Relaxed structures from a DFT study of amorphous Ni60Al15O25; melt-quenched, begun with parallel moments

They can include metastable forms, forms that only their symmetry keeps from distorting, and reference structures, such as a clean host or a free molecule. Many lattices were held, and may come from another functional. Learned potentials proposed many of the starting structures, and made any amorphous part.

A cell of the glass (21 Al, 84 Ni and 35 O atoms, net moment 52.4 μB), relaxed in PBEsol with its volume free:
140
Lattice="11.5659 0 0 0 11.5659 0 0 0 11.5659" pbc="T T T"
O 7.87 8.378 0.235
O 2.675 9.599 0.183
Ni 5.298 6.543 0.373
O 11.276 4.6 0.527
O 2.112 6.724 0.568
Ni 5.963 8.811 0.622
O 10.787 10.123 0.609
Ni 6.473 11.09 0.692
O 9.618 0.722 1.01
Ni 5.393 4.369 1.073
Al 11.422 8.558 1.069
O 3.649 0.326 1.207
O 10.355 7.198 1.345
Al 2.02 1.039 1.383
O 1.768 2.787 1.448
O 9.111 3.26 1.409
O 8.006 5.761 1.43
Al 3.991 10.12 1.408
Al 8.582 7.438 1.49
Ni 5.529 2.094 1.57
O 7.1 1.073 1.681
Al 11.052 5.63 1.879
Ni 3.485 3.327 2.129
Al 10.624 11.264 2.084
Al 8.722 1.705 2.246
O 1.176 8.519 2.223
O 0.857 0.058 2.313
Al 2.019 6.99 2.286
Al 8.456 4.406 2.596
Ni 6.447 5.783 2.631
Ni 5.165 7.868 2.553
Ni 6.925 9.59 2.807
Ni 6.177 0.184 3.043
O 0.874 5.838 2.951
O 8.474 8.396 2.983
O 3.115 10.114 3.027
Ni 4.123 5.411 3.126
O 3.521 7.199 3.102
O 10.857 9.813 3.143
O 9.966 5.18 3.196
Al 1.245 10.036 3.175
O 9.682 0.657 3.429
Ni 5.603 3.644 3.405
O 8.16 2.871 3.592
Ni 4.398 1.477 3.761
Ni 4.883 9.819 3.94
Ni 7.057 7.552 4.12
Al 9.66 9.065 4.215
Ni 8.103 11.44 4.369
Ni 3.482 3.397 4.472
Ni 1.508 4.782 4.463
Ni 3.135 11.218 4.741
Ni 1.802 1.679 4.772
Ni 6.835 2.038 4.781
Al 10.727 5.726 4.757
O 10.439 7.525 4.793
Ni 7.653 4.939 4.941
Ni 5.626 5.897 4.887
Ni 3.918 7.681 4.864
O 1.369 10.237 4.938
Ni 9.245 2.978 5.166
Ni 10.206 0.794 5.33
Ni 6.875 9.636 5.297
Ni 5.602 0.112 5.393
Ni 3.564 5.319 5.652
Ni 8.706 7.059 5.692
Ni 11.417 3.637 5.845
Ni 5.567 3.753 5.843
Ni 1.76 6.719 5.837
Ni 3.812 1.563 6.109
Ni 2.15 9.01 6.159
Ni 9.021 10.326 6.181
Ni 11.505 10.534 6.165
Ni 2.064 3.385 6.3
Ni 5.922 7.701 6.253
Ni 4.5 9.731 6.348
Ni 11.426 8.03 6.484
Ni 8.192 1.069 6.583
Ni 0.463 1.378 6.742
Ni 9.503 4.875 6.696
Ni 7.68 3.424 6.814
Ni 2.44 11.26 6.993
Ni 7.259 5.87 7.062
Ni 3.759 7.518 7.176
Ni 5.982 1.701 7.265
Ni 0.11 5.738 7.272
Ni 7.848 8.605 7.297
Ni 6.791 10.889 7.333
Ni 9.932 2.6 7.391
Ni 4.028 3.51 7.524
Ni 5.004 5.627 7.5
Ni 2.423 5.279 7.644
Ni 10.106 0.18 7.746
Ni 9.511 6.878 7.853
Ni 10.103 9.304 7.918
Ni 0.934 9.685 8.106
Ni 2.597 1.782 8.176
Ni 1.673 7.483 8.161
Al 4.487 11.494 8.159
Ni 0.635 3.602 8.285
Ni 5.622 8.967 8.308
Ni 6.148 3.804 8.473
O 0.796 1.729 8.57
Ni 3.312 9.362 8.578
Ni 7.958 2.199 8.782
Ni 8.169 4.79 8.894
O 7.202 8.247 9.051
Ni 10.473 5.128 9.163
Ni 4.65 2.125 9.297
Ni 6.316 6.537 9.276
Ni 11.212 7.446 9.302
Ni 3.527 6.368 9.376
Ni 6.423 0.474 9.513
Ni 2.841 3.88 9.567
Ni 1.2 5.593 9.625
O 0.995 10.715 9.685
O 9.724 8.997 9.782
O 10.334 0.099 9.928
Al 0.316 1.017 10.102
Ni 5.081 4.767 10.236
Ni 4.7 8.048 10.31
Al 8.034 9.196 10.285
Ni 4.959 10.285 10.293
Al 11.08 9.971 10.405
O 9.115 4.887 10.498
Al 2.615 10.95 10.512
O 8.502 2.275 10.617
O 7.743 10.944 10.621
Ni 6.467 2.761 10.795
O 11.306 2.5 10.914
Al 2.253 8.011 10.865
O 0.442 8.362 10.905
Al 8.975 0.608 10.95
O 1.668 0.768 11.231
Ni 4.729 0.824 11.243
Ni 7.246 5.25 11.206
Ni 4.008 3.009 11.386
Al 9.844 3.477 11.37
Al 1.097 3.602 11.532
Ni 3.171 5.277 11.533

A cell of the glass (21 Al, 84 Ni and 35 O atoms, net moment 51.2 μB), relaxed in PBEsol with its volume free:
140
Lattice="11.557 0 0 0 11.557 0 0 0 11.557" pbc="T T T"
O 0.75 0.012 0.092
O 1.724 8.726 0.108
O 2.897 1.709 0.157
Ni 6.586 7.612 0.361
Ni 7.846 2.632 0.533
Ni 10.542 3.169 0.512
Ni 4.795 5.856 0.479
Ni 4.765 9.294 0.492
Al 10.717 10.761 0.556
Ni 8.799 8.74 0.71
Ni 6.871 4.861 0.822
Ni 3.149 7.497 0.811
Al 1.804 10.43 0.953
Ni 8.345 11.171 1.212
Ni 5.769 1.805 1.444
Ni 2.385 5.052 1.414
Ni 10.453 7.272 1.378
Ni 9.065 4.702 1.511
Ni 11.497 5.191 1.505
Ni 5.964 11.055 1.577
Ni 3.289 2.208 1.888
Ni 4.852 4.026 1.912
O 0.179 10.116 1.887
Ni 1.025 3.152 2.028
Ni 9.229 1.774 2.22
Ni 8.031 6.826 2.174
Ni 7.217 9.219 2.239
Ni 5.369 7.775 2.257
O 2.933 10.589 2.289
Ni 1.258 6.897 2.476
Ni 7.168 3.298 2.647
Ni 3.789 6.171 2.771
Al 3.354 8.918 2.768
Ni 4.24 0.273 2.925
Ni 10.425 3.619 2.995
O 8.644 0.156 3.059
Ni 6.136 5.652 3.055
Ni 9.265 8.362 3.34
Ni 10.237 6.165 3.355
O 1.669 8.509 3.401
Al 6.969 0.848 3.537
Ni 2.835 3.953 3.452
Al 0.149 9.512 3.532
Ni 4.967 2.441 3.626
Ni 0.732 5.004 3.747
Ni 8.287 5.016 3.837
Ni 5.59 9.971 3.769
O 1.054 1.162 4.088
Ni 7.035 7.806 4.077
Ni 2.795 1.71 4.178
O 10.103 9.81 4.208
Ni 8.746 2.779 4.464
Ni 0.55 2.862 4.499
O 3.921 9.151 4.472
Ni 4.534 4.867 4.654
Ni 2.484 6.295 4.696
Ni 4.769 7.404 4.665
Ni 6.511 3.633 4.851
Al 9.163 11.147 4.949
O 1.012 10.172 5.002
Ni 5.092 0.621 5.131
O 7.996 1.056 5.155
Ni 10.395 4.48 5.184
Ni 11.411 6.636 5.304
Al 2.289 8.979 5.274
Ni 8.869 6.869 5.354
Al 0.668 0.227 5.496
Ni 6.517 5.934 5.468
Ni 2.103 4.182 5.708
Ni 4.068 2.839 5.804
O 1.426 7.501 5.8
O 10.52 0.449 5.889
Ni 8.259 4.507 6.154
Ni 6.592 7.997 6.382
O 8.422 10.258 6.374
Ni 4.007 6.138 6.538
Al 7.256 1.981 6.555
O 3.033 9.523 6.804
O 6.086 0.52 6.902
Ni 5.531 4.341 6.929
O 1.622 0.494 6.961
Ni 10.129 5.839 7.11
Ni 1.54 6.124 7.05
Ni 0.238 4.134 7.194
Al 9.091 8.687 7.174
Al 4.364 8.5 7.429
O 5.847 9.424 7.377
Al 10.263 1.155 7.508
Ni 7.833 6.373 7.52
O 8.742 2.03 7.644
O 3.548 2.409 7.636
Al 7.094 10.636 7.625
O 6.201 2.767 7.841
O 10.799 8.726 7.763
Al 2.559 10.84 7.835
Al 1.784 2.049 7.937
O 11.545 2.335 7.901
Ni 3.087 4.342 7.95
Al 5.021 1.393 8.206
Ni 9.162 3.94 8.193
Ni 5.664 6.4 8.165
Ni 11.358 7.054 8.649
O 10.285 11.363 8.63
O 3.966 11.495 8.631
Ni 3.17 6.576 8.684
O 8.287 9.429 8.688
Ni 6.91 4.206 8.856
Al 11.31 9.938 8.925
O 1.503 10.028 9.042
O 7.445 0.155 9.131
O 3.711 8.448 9.123
Ni 1.108 5.248 9.208
Ni 9.191 6.076 9.271
O 1.971 1.302 9.536
Ni 8.019 2.086 9.546
Ni 11.054 3.465 9.542
Ni 4.682 4.892 9.714
Ni 7.752 8.005 9.84
Al 8.892 10.782 9.821
O 5.125 1.547 10.063
Al 2.612 9.24 10.221
Al 3.556 0.657 10.332
Ni 6.746 5.926 10.275
Ni 4.882 7.457 10.284
O 10.497 9.783 10.527
Ni 8.609 4.198 10.593
Ni 10.278 7.836 10.618
O 10.909 1.931 10.672
Ni 10.749 5.454 10.836
Ni 2.784 5.714 10.757
Ni 5.871 3.185 10.902
Ni 6.718 0.665 11.049
Al 1.12 1.659 11.094
O 3.293 10.613 11.158
Ni 9.383 1.122 11.306
Ni 1.107 4.156 11.292
Ni 6.964 9.85 11.373
Ni 3.527 3.582 11.451
Ni 8.639 6.435 11.533
Ni 0.851 6.963 11.513

A cell of the glass (21 Al, 84 Ni and 35 O atoms, net moment 50.7 μB), relaxed in PBEsol with its volume free:
140
Lattice="11.6103 0 0 0 11.6103 0 0 0 11.6103" pbc="T T T"
Ni 2.617 11.116 0.048
Ni 1.287 3.801 0.067
Ni 6.141 9.102 0.127
Ni 0.964 1.293 0.158
Ni 10.631 2.626 0.195
Ni 9.485 6.817 0.206
Ni 8.307 4.238 0.307
Ni 7.14 6.881 0.336
Ni 8.578 9.015 0.318
O 4.315 2.508 0.703
Ni 10.685 4.878 0.727
O 1.921 6.936 0.703
Al 9.869 11.498 0.689
O 7.22 1.144 1.355
O 4.357 6.823 1.597
O 2.091 0.707 1.707
O 8.762 10.399 1.722
O 1.871 3.674 1.828
O 5.766 10.017 1.755
Al 2.984 2.294 1.861
Al 7.138 11.059 2.003
O 7.994 3.738 2.138
O 10.856 11.547 2.119
O 7.051 6.666 2.273
Al 2.75 7.206 2.304
O 11.378 5.357 2.421
Ni 8.648 7.535 2.441
O 10.283 8.346 2.656
O 3.083 9.011 2.682
Al 7.6 2.161 2.785
Al 0.8 0.417 2.971
O 0.114 2.105 3.101
Al 0.573 3.883 3.08
Al 7.584 5.142 3.066
Al 5.289 6.579 3.059
Al 4.724 9.541 3.085
Al 10.33 10.077 3.058
Al 11.189 6.923 3.207
O 1.243 7.486 3.293
O 3.7 2.53 3.449
O 5.82 4.912 3.433
O 0.506 10.287 3.572
O 7.047 11.417 3.731
O 8.945 1.57 3.788
O 3.508 6.305 3.845
Al 1.715 9.088 3.833
O 5.417 8.147 3.93
O 6.245 2.231 3.951
Al 5.051 3.497 4.064
O 4.504 10.944 4.141
Al 10.484 2.199 4.384
O 1.918 0.794 4.505
O 10.817 3.947 4.463
O 1.784 3.991 4.489
O 9.448 10.411 4.623
Al 5.708 0.629 4.736
O 8.342 4.98 4.655
Al 8.399 0.226 4.905
O 10.896 6.925 4.973
Al 2.802 2.41 5.074
Ni 8.924 6.746 5.124
Al 2.769 5.367 5.207
Al 3.144 11.274 5.309
Ni 4.355 7.529 5.444
O 2.389 9.599 5.382
O 4.072 3.995 5.496
O 4.203 1.198 5.697
Ni 8.208 9.12 5.786
Ni 0.555 1.091 5.915
Ni 0.452 3.878 5.945
Ni 9.644 4.272 5.944
O 7.048 0.675 6.047
Ni 6.737 7.267 6.045
Ni 10.41 8.337 6.087
Ni 7.398 5.041 6.244
Ni 0.772 6.808 6.262
Ni 10.546 10.905 6.304
Ni 5.616 9.424 6.376
Ni 9.888 1.874 6.64
Ni 5.053 5.485 6.625
Ni 0.928 9.33 6.723
Ni 2.932 6.777 7.207
Ni 3.312 9.23 7.222
Ni 4.479 11.429 7.332
Ni 7.667 1.877 7.475
Ni 1.593 2.538 7.548
Ni 3.737 3.703 7.496
Ni 10.896 5.729 7.578
Ni 8.847 6.9 7.586
Ni 6.969 11.014 7.561
Ni 1.877 11.405 7.554
Ni 1.634 4.929 7.693
Ni 5.045 7.521 7.749
Ni 6.214 3.688 7.77
Ni 7.155 8.549 7.919
Ni 9.219 9.456 7.886
Ni 10.99 3.525 7.962
Ni 9.247 0.109 8.139
Ni 11.444 1.101 8.074
Ni 8.686 4.363 8.111
Ni 11.074 8.145 8.241
Ni 6.715 5.928 8.298
Ni 3.419 1.56 8.479
Ni 11.289 10.49 8.586
Ni 5.73 1.28 8.779
Ni 5.159 9.648 8.772
Ni 1.272 6.992 8.938
Ni 9.365 2.231 9.105
Ni 4.284 5.565 9.135
Ni 1.641 9.417 9.051
Ni 3.438 7.835 9.402
Ni 3.385 10.977 9.409
Ni 4.91 3.245 9.581
Ni 2.543 3.621 9.566
Ni 1.499 0.631 9.665
Ni 10.342 6.432 9.664
Ni 7.667 0.594 9.792
Ni 7.359 3.217 9.805
Ni 0.506 4.934 9.76
Ni 8.61 8.032 9.818
Ni 7.225 9.935 9.835
Ni 0.347 2.632 9.861
Ni 6.163 7.625 9.87
Ni 8.174 5.729 10.072
Ni 9.929 4.169 10.192
Ni 9.477 10.347 10.165
Ni 10.611 0.733 10.298
Ni 6.084 5.066 10.649
Ni 10.912 8.57 10.55
Ni 5.42 11.325 10.558
Ni 3.618 1.544 10.784
Al 2.488 5.948 10.818
Ni 0.43 10.547 10.916
Ni 4.038 9.363 10.954
Ni 1.791 8.545 11.166
Ni 6.011 1.937 11.383
Ni 4.019 4.216 11.445
Ni 0.243 6.664 11.448
Ni 4.657 6.846 11.394
Ni 8.5 1.809 11.505
